Simulation summary

compound  symmetry  functional  ΔHf [eV per atom]  expt.
NdTa2O6  Pmma  r2SCAN meta-GGA  -3.25  -
thallium indium ditelluride (TlInTe2)  R3m  r2SCAN+rVV10  -0.35  -
Heusler Co2ZrSn  Fm-3m  r2SCAN meta-GGA  -0.40  -
Cs3K2BaNi6O12  P-1  r2SCAN+U  -1.35  -
HgS  Pnma  r2SCAN meta-GGA  -0.22  HgS (P3121): formation enthalpy = -58.2 kJ/mol, or -0.302 eV/atom (298 K, red form)
Ba4Ga5AlO12Te  I-4  r2SCAN meta-GGA  -2.54  -
Tl5SrTiTaSe8  P2  r2SCAN+rVV10  -0.94  -
BaCu2Zn9  I41/amd  r2SCAN meta-GGA  -0.20  -
CsAuBr3  Pm-3m  rev-vdW-DF2  -0.88  -
TiNbRu2  R-3m  r2SCAN meta-GGA  -0.53  -
WOs3  P63/mmc  r2SCAN meta-GGA  -0.05  -
MnNbO4  P-1  r2SCAN+U  -2.60  -
LiGa2  P63/mmc  r2SCAN meta-GGA  -0.27  -
Ba3AlN3  P21/c  r2SCAN meta-GGA  -0.89  -
Li3BaYCd2Sb4  P3m1  r2SCAN meta-GGA  -0.80  -
Sc3Ni2Os4  Cmcm  r2SCAN meta-GGA  -0.43  -
Sc4InGe3O4  P-4m2  r2SCAN meta-GGA  -2.22  -
RbAg2Au3  P6/mmm  r2SCAN meta-GGA  -0.16  -
MgCu  Pm-3m  r2SCAN meta-GGA  -0.06  -
Cs3Sc(BO3)2  P21/c  r2SCAN meta-GGA  -2.63  -
Ti4V2O11  P-1  r2SCAN+U  -3.06  -
LiTi5N6  C2/m  GGA-PBEsol  -1.78  -
delafossite AgScO2  R-3m  r2SCAN meta-GGA  -2.50  -
sodium hexachlorotitanate (Na2TiCl6)  P-3m1  r2SCAN+U+rVV10  -1.87  -